DFT results

Compound; Method; Remark; Adatom adsorption energy E_ads (gas-phase atom as zero, negative if bound) [eV]
individual lead adatom on the surface of monolayer 1T-ZrS2; HSE06+D3(BJ)//r2SCAN+rVV10; "the same calculation in r2SCAN+rVV10 missed its lab check on metal adatoms; the program warned about an electronic state; may depend on the cell and k-mesh"; -2.332
single Cr adatom on clean RuAl(110); rev-vdW-DF2; the same calculation in r2SCAN+rVV10 missed its lab check on metal adatoms; -3.355
a single Ga adatom on W(110); RPBE; the same calculation in r2SCAN+rVV10 missed its lab check on metal adatoms; -3.082
Cl_1 on monolayer WS2; rev-vdW-DF2; not checked against measurements; -0.942
a single Sn adatom on θ-TaN(0001), with a full layer of NH in the places of the next N; RPBE; "the same calculation in r2SCAN+rVV10 missed its lab check on metal adatoms; an idealized termination"; -1.819
a single W adatom on Ta(110) with Au in a quarter of its top layer; PBEsol; "the same calculation in r2SCAN+rVV10 missed its lab check on metal adatoms; the added element's arrangement is assumed"; -6.868
a single In adatom on Re(0001); PBEsol; the same calculation in r2SCAN+rVV10 missed its lab check on metal adatoms; -3.345
one adsorbed Ti atom on a (110)-oriented Cu substrate compressed by 1.5% along both in-plane directions; RPBE; the same calculation in r2SCAN+rVV10 missed its lab check on metal adatoms; -3.566
isolated Fe adatom on Ir(111); r2SCAN+rVV10; this method missed its lab check on metal adatoms; -4.515
single Cr adatom on bare CoSi2(111), ending in a Si-Co-Si trilayer; rev-vdW-DF2; "the same calculation in r2SCAN+rVV10 missed its lab check on metal adatoms; functionals disagree on its spin"; -4.158
one F atom adsorbed on a monolayer of h-BN; r2SCAN+rVV10; not checked against measurements; -1.601
isolated Sb adatom on H-passivated Si(111) with one H per top-layer Si atom; r2SCAN+rVV10; "not checked against measurements; it has partly or wholly broken a bond of the surface"; -1.489
single adsorbed platinum atom on (0001)-oriented ruthenium strained 1.5% in biaxial tension; r2SCAN+rVV10; this method missed its lab check on metal adatoms; -5.704
isolated Pd adatom on Rh(100); PBEsol; the same calculation in r2SCAN+rVV10 missed its lab check on metal adatoms; -4.247
a single Na adatom on 4H-SiC(0001), with one H on each top Si atom; r2SCAN+rVV10; "this method missed its lab check on metal adatoms; may depend on the cell and k-mesh"; -0.244
Pb_1 on monolayer MoTe2; rev-vdW-DF2; the same calculation in r2SCAN+rVV10 missed its lab check on metal adatoms; -1.142
one adsorbed Al atom on a (0001)-oriented Co substrate compressed by 1.5% along both in-plane directions; RPBE; the same calculation in r2SCAN+rVV10 missed its lab check on metal adatoms; -3.083
single Ir adatom on single-layer WSe2 with its in-plane lattice constant expanded by 3% in both directions; HSE06+D3(BJ)//r2SCAN+rVV10; the same calculation in r2SCAN+rVV10 missed its lab check on metal adatoms; -2.744
isolated B atom on pristine W2N(001) (tetragonal, prototype β-Mo2N); r2SCAN+rVV10; "not checked against measurements; the adatom is metastable, as it's lower once it enters or rearranges the surface; the slab's magnetism may be an artefact; the surface is metastable, as it has a lower form"; -7.270
isolated Pt adatom on Pd(100); r2SCAN+rVV10; "this method missed its lab check on metal adatoms; the slab's magnetism may be an artefact"; -5.103
a single Pt adatom on Mo(110) under 1.5% of biaxial tension; r2SCAN+rVV10; this method missed its lab check on metal adatoms; -6.710
single Pt adatom on single-layer MoS2 with its in-plane lattice constant expanded by 3% in both directions; HSE06+D3(BJ)//r2SCAN+rVV10; the same calculation in r2SCAN+rVV10 missed its lab check on metal adatoms; -3.189
isolated Co adatom on Zr(0001); r2SCAN+rVV10; "this method missed its lab check on metal adatoms; the adatom is metastable, as it's lower once it enters or rearranges the surface; functionals disagree on its spin; the slab's magnetism may be an artefact"; -4.199